formula, space group, case, functional, remark, result
CH3CH(ads) → CH3C(ads) + H(ads) on Si-terminated PtSi(011) (axes b < a < c), -, -, rev-vdW-DF2, not checked against measurements; the surface itself rearranges, "reaction energy E_rxn, non-interacting separate adsorbates 0.31 eV"
"Mg-substituted ZnO in the layered hexagonal phase, kept flat, with Mg at 16.7% cation-site occupancy", -, "clamped to the wurtzite phase's (0001) plane at +2% biaxial strain, one quasi-random Zn40Mg8O48 cell", r²SCAN+rVV10, not checked against measurements, ΔE relative to the wurtzite film 124.8 meV per formula unit
gas-phase reaction of PtCl2(CO) with SiH2Cl2 giving the oxidative-addition product PtH(SiHCl2)Cl2(CO), -, -, ωB97M-V//ωB97X-D3(BJ), "this method missed its lab check on transition metals' reaction enthalpies; a species has a lower, rearranged form", molar reaction enthalpy Δ_rH at T = 298 K -126.9 kJ/mol; reaction free energy ΔG at 100 °C and 1 bar -62.0 kJ/mol; reaction free energy ΔG at 200 °C and 1 bar -44.0 kJ/mol; reaction free energy ΔG at 300 °C and 1 bar -26.0 kJ/mol; reaction free energy ΔG at 400 °C and 1 bar -8.1 kJ/mol
"Hf0.5Zr0.5O2 + 6.25 at.% Ga (cation basis), orthorhombic Pbca, antipolar, with 1.56% of O sites empty to balance the dopant charge", -, "clamped to the polar phase's (001) plane at -3% biaxial strain, in its own lowest orientation, one quasi-random Hf15Zr15Ga2O63 cell", PBEsol, not checked against measurements, total energy relative to the ferroelectric orthorhombic (Pca2_1) film -69.2 meV per formula unit
"TiN(111) covered by 2/3 ML O + 1/3 ML OH, both on the N sites that continue the bulk lattice", -, "Hf atom (bonded to 4 Cl, and to O of the surface) of intact adsorbed HfCl4, coverage 1.08 per nm²", r²SCAN on r²SCAN+rVV10 geometries, an idealized termination, "net Bader charge of the hafnium atom in the ground state 2.43 e; Bader atomic charge q(Hf) in the core-hole final state, hole charge counted 2.27 e; adsorbate's uptake of Bader electrons in response to core ionisation (overstates the charge transfer) 0.83"
m-zirconium(IV) oxide, -, "Ge_Zr center, charge 0", r2SCAN, such values missed their lab check, "O 1s binding-energy shift from the defect-free crystal in the initial-state approximation (average of 4 atoms 1.9 Å from the defect center) 0.20 eV; initial-state chemical shift of the oxygen 1s binding energy for one atom 2.0 Å from the centre of the defect, referenced to the perfect lattice 0.12 eV; initial-state chemical shift of the oxygen 1s binding energy for one atom 2.2 Å from the centre of the defect, referenced to the perfect lattice -0.02 eV; initial-state chemical shift of the oxygen 1s binding energy for one atom 2.9 Å from the centre of the defect, referenced to the perfect lattice -0.66 eV; initial-state chemical shift of the oxygen 1s binding energy for one atom 3.6 Å from the centre of the defect, referenced to the perfect lattice -0.04 eV; initial-state chemical shift of the oxygen 1s binding energy for one atom 3.7 Å from the centre of the defect, referenced to the perfect lattice 0.03 eV"
single Ir atom adsorbed on Cu(100), -, unreacted with the surface, RPBE, the same calculation in r2SCAN+rVV10 missed its lab check, binding energy relative to the free atom (positive = bound) 4.30 eV
clean α-Al2O3(0001) surface, -, "ordered monolayer of the carboxylic acid C19H38O2 (R-COOH → RCOO* + H*, R = octadecyl, H* on a surface anion), 3.41 molecules per nm², 2 per cell", rev-vdW-DF2, this kind of calculation missed its lab check; such tilts were far too large, mean tilt angle θ of the tails relative to the surface normal 53 deg
the gas-phase dissociative ionization e⁻ + AlCpH → AlH⁺ + Cp + 2 e⁻, -, -, ωB97M-V//ωB97X-D3(BJ), not checked against measurements, thermochemical threshold at 0 K 10.22 eV
the reaction Si2Cl6* → 2 SiCl3* on Si-terminated Mo5Si3(110), -, -, harmonic transition-state theory on RPBE//rev-vdW-DF2, "the path may rise further; a lower path, on which other bonds change too, may exist; only an estimate, as no saddle converged", "log10 k_b (s⁻¹ per site, unit coverages) at 300 °C -5.9; log10 of the fraction of gas-phase collisions with the surface that lead to reaction at 300 °C -19.7"
tetragonal Sr5Sn3, "I4/mcm, #140", r2SCAN structure, r²SCAN + Boltzmann transport with a constant mean free path, "not checked against measurements; the structure isn't fully relaxed; its Fermi surface is small, so slight doping could change this greatly", "Δρ_⊥/ρ_0 (orbital, averaged over three axes, Bλ = 100 T·nm) 4.0 %; Δρ_⊥/ρ_0 (orbital, averaged over three axes, Bλ = 1000 T·nm) 140 %; orbital Δρ_∥/ρ_0 averaged over three axes at Bℓ = 100 T·nm 0.52 %; orbital Δρ_∥/ρ_0 averaged over three axes at Bℓ = 1000 T·nm 4.7 %"
adsorbed H atom (H_ad) on free-standing monolayer 1T-SnSe2, -, -, rev-vdW-DF2, depends on the cell's size; not checked against measurements, binding energy of the free neutral atom to the sheet (positive if bound) 1.99 eV
dissociation of adsorbed CH3C(CH)CC(CH2)CH3 into adsorbed CH3C(CH)CC(CH)CH3 and H on Ru(10-11), -, -, rev-vdW-DF2, this method missed its lab check, activation energy (E_a) relative to the adsorbed reactant state 0.43 eV
"AlMe2Cl adsorbed on hydroxylated monoclinic HfO2(001), with 7.6 bridging OH per nm²", -, "coverage 0.95 per nm², intact", r²SCAN+rVV10, "not checked against measurements; counts from the monomer, though the vapour can be largely dimers", E_ad (negative values indicate attraction to the surface) -2.28 eV
amorphous HfSiO4, -, "reaction Hf-O + HCl → Hf-Cl + H-O of one molecule with one Hf-O bond, at one 2.16 Å bond picked as typical, with the attacked Hf bonded to 7 O, and the leaving O to 1 Si and 2 Hf at angles of 91° and 137° to the bond", PBE0-D3(BJ) on r²SCAN+rVV10 geometries, not checked against measurements; a learned potential made the glass; the search is unsure in glasses with a metal, energy of the pre-reaction complex relative to the gas-phase molecule and the bare glass 0.00 eV
gas-phase fragmentation of the HfCl2(OH)2⁻ anion to HfCl2(OH)⁻ and neutral OH, -, -, ωB97M-V//ωB97X-D3(BJ), not checked against measurements, reaction energy for dissociation at 0 K 4.90 eV
interstitial O at the Σ7 (321)[-111] symmetric tilt grain boundary in CsCl-type NiAl, -, "most stable interstitial site, one solute atom per 0.92 nm²", r2SCAN, not checked against measurements, E_seg relative to a bulk NiAl interstitial site (negative = bound) -1.55 eV
a-InGaZnO4 (cooling rate 270 K/ps), -, "In atom (bonded to 6 O at 2.06 to 2.49 Å), defect-free, quenched sample 5", r2SCAN, "such values missed their lab check, which had only other elements; a learned potential made the glass", ¹¹⁵In quadrupolar coupling constant C_Q -226 MHz; asymmetry parameter η of the electric field gradient tensor 0.59
antiferrodistortive strontium titanium trioxide, -, "Y_Ti center, charge -1, atom: O with 1 Ti at 1.85 Å, 1 Y at 2.14 Å and 4 Sr at 2.55 to 3.13 Å, 2.1 Å from the defect", r2SCAN, -, net Bader charge on O in the ground state -1.33 e; O Bader charge variation ΔQ with respect to the perfect lattice -0.02 e
gas-phase reaction cyclo[C(CH(CH3)2)CH2CH2C(CH3)CHCH] → cyclo[C(CH(CH3)2)CHCH2C(CH3)CHCH] + H, -, -, rev-vdW-DF2//PBE0-D3(BJ), not checked against measurements, enthalpy change for the reaction at 298 K 304.9 kJ/mol
"O⁻ formation from gaseous CrOCl2 by electron-induced ion-pair dissociation, leaving CrCl2⁺", -, -, CCSD(T)//ωB97X-D3(BJ), not checked against measurements; some of this molecule's thresholds have a large triples correction, thermochemical threshold at 0 K 13.26 eV
monoclinic (P21/c) ZrO2 with Zn on 3.12% of the cation sites and W on 3.12% of the cation sites, -, "stress-free, one quasi-random Zr30ZnWO64 cell", PBEsol, not checked against measurements, mean optical dielectric constant 5.38
SiO2 (amorphous), -, "reaction Si-O + HBr → Si-Br + H-O of one molecule with one Si-O bond, at one 1.64 Å bond picked for a low transition state, with the attacked Si bonded to 4 O, and the leaving O to 2 Si at an angle of 128° to the bond, in the product", r²SCAN+rVV10, a learned potential made the glass, leaving-group distance d(Si–O_lg) at the attacked Si 2.96 Å; separation between the Si under attack and the incoming molecule's Br 2.24 Å; distance of the transferred hydrogen atom from the molecule's bromine atom 2.66 Å; O(leaving)–H(transferred) distance 0.96 Å
GaAs, F-43m, "recoiling As atom, bonded to 4 Ga, 144-atom cell at 0 K, kicked along [0.32 -0.48 1], 26° from pointing at a bonded neighbour, on a line that passes 1.1 Å from the Ga atom 2.2 Å ahead, one trajectory after a recoil of 17.2 eV", r²SCAN molecular dynamics, -, kinetic energy of the primary knock-on atom at 59.69 fs 2.35 eV; kinetic energy of the primary knock-on atom at 90.6 fs 0.39 eV; kinetic energy of the primary knock-on atom at 137.38 fs 0.07 eV; kinetic energy of the primary knock-on atom at 204.88 fs 0.04 eV; kinetic energy of the primary knock-on atom at 302.38 fs 0.10 eV; kinetic energy of the primary knock-on atom at 452.38 fs 0.47 eV